Simulation summary

compound & symmetry & theory & remark & energy of mixing from Cs2TeO4 and Cs2SeO4 in the I4/mmm structure [meV/atom] \\
\hline
Cs$_{4}$TeSeO$_{8}$ & Cmmm, orthorhombic & LAK & doubtful: it includes the strain energy of another functional's geometry & 5.685 \\